First-principles data

We ran r²SCAN on In5NP4 (R3m, #160) and found that its volume is 23.6 Å³ per atom.